Simulation summary

Q: What does r²SCAN give for RbLi6IrO6 in R-3m?
A: The net spin moment is 0.00 Bohr magnetons per atom.